Computed values

We ran r²SCAN on volume diffusion of Mn in BCC Mo (remark: this method missed its lab check) and found that its migration barrier of the pair of substitutional Mn and a vacancy on Mo sites is 1.38 eV.